{"compound": "wurtzite AlN", "space_group": "P63mc", "system": "Li on Al's site, charge +1, spin 3/2, about C3v symmetry, nucleus: Li with 4 N at 2.01 to 2.10 Å, part of the defect, 2.09 Å from the atom with the most spin", "method": "DD-PBE0 on HSE06 geometries", "a_iso(⁷Li) [MHz]": -2.07, "dipolar HFCC A_dip of ⁷Li (A∥ = A_iso + 2A_dip) [MHz]": -1.06, "⁷Li quadrupole coupling constant (QCC) [MHz]": 0.15, "spin-up minus spin-down electron count in the atom's Voronoi cell [electrons]": 0.128}
{"compound": "monoclinic Ga2O3", "system": "F-Li pair (FO–LiGa), charge +1, spin 1, on the Ga site with 4 O at a mean 1.84 Å and the O site with 3 Ga at a mean 1.91 Å, about Cs symmetry, nucleus: Li with 3 O at 1.83 to 1.93 Å and 1 F at 1.88 Å, part of the defect, 1.93 Å from the atom with the most spin", "method": "HSE06 hybrid DFT", "a_iso(⁷Li) [MHz]": -2.99, "dipolar HFCC A_dip of ⁷Li (A∥ = A_iso + 2A_dip) [MHz]": -1.23, "⁷Li quadrupole coupling constant (QCC) [MHz]": 0.16, "spin-up minus spin-down electron count in the atom's Voronoi cell [electrons]": -0.005, "l = 0 projected spin population in the atom's PAW sphere [electrons]": -0.001, "p-orbital spin population in the atom's PAW sphere [electrons]": -0.002}